Calculated properties

Formula & Space group & System & Functional & Remark & Result \\
\hline
breaking of the Ge-O bond in a cluster model of GeO$_2$, Ge(OH)F$_2$-OGe(OH)$_3$, on reaction with HCl in the aqueous phase & - & 3 further explicit waters, etchant at 1 mol/L, its parts already together, associative path & r2SCAN-D4/SMD//B3LYP-D4 & this method missed its lab check & reactant-complex free energy at 25 °C, referenced to the free reactants 1.6 kJ/mol; Gibbs energy of activation Δ‡G for TS1 measured from the isolated reactants (formation of the Ge-Cl bond, 25 °C) 12.8 kJ/mol; ΔG for forming the first intermediate, an adduct, from the separate reactants at 25 °C -19.4 kJ/mol; G$_{rel}$ of the second TS (H transfer and Ge–O bond formation, 25 °C, zero at the isolated reactants) 7.1 kJ/mol; Gibbs free energy of the second intermediate (adduct) relative to the separated reactants at 25 °C -11.6 kJ/mol; Gibbs free energy of TS3 (2 H transfers) relative to the separated reactants at 25 °C -2.0 kJ/mol \\
amorphous RuO$_2$ film on Ru(0001) bearing 3.8 OH/nm² (model of the native oxide on Ru) & - & reaction MoCl5 → MoCl4* + Cl* at a full inhibitor layer of acetic acid (bound by AcOH + OH* → C2H3O2* + H2O; 3.8 per nm²), 1.57 nm² cell, gas at 10 Pa & transition-state theory on rev-vdW-DF2//r2SCAN+rVV10 & not checked against measurements; its electronic state is in doubt; one patch of a glass that a learned potential made; other bonds change too; the product can fall back, so it assumes a further step that takes 1 s; with estimated vibrations & log10 of the net rate per site in s⁻¹ at 250 °C, ignoring competing reactions -0.3; log10 of the net rate per site in s⁻¹ at 400 °C, ignoring competing reactions -3.5; log10 of the net rate per site in s⁻¹ at 550 °C, ignoring competing reactions -5.5 \\
Pb₂ZrTiO₆ & R3m & Ce replacing Pb, site 3a, first coordination shell 9 × O, average site–O distance 2.77 Å & r2SCAN with HSE06 band edges & a further charge may be stable; not checked against measurements & highest stable charge state 2 e; lowest charge state that is stable 0.00 e \\
OH-terminated α-cristobalite SiO$_2$(101) bearing 4.9 single Si–OH groups per square nanometer & - & O atom (in C7H9O2Si; bonded to H and Si; accepting an H bond from O, donating an H bond to O) of the adsorbed product of the step O-SiPh(OMe)2* + H2O → O-SiPh(OH)(OMe)* + MeOH (earlier: SiPh(OMe)3 binds at O-H and loses OMe as MeOH), coverage 0.61 per nm² & r2SCAN+rVV10 & the product may have lower forms & oxygen–hydrogen bond length 0.97 Å; oxygen–silicon bond length 1.64 Å; H-to-acceptor distance in the hydrogen bond received from oxygen 1.80 Å; H-to-acceptor separation in the H bond donated to oxygen 2.04 Å; vertical position with respect to the top non-H surface atom prior to adsorption 1.3 Å \\